First-principles data

When AlEt3 adsorbed on θ-TaN(0001), with a full layer of NH in the places of the next N (coverage 1.12 × 10¹⁴ cm⁻², molecular state) is calculated with vdW-DF2 (remark: an idealized termination), the shortest adsorbate–surface Al–N distance is 2.23 Å.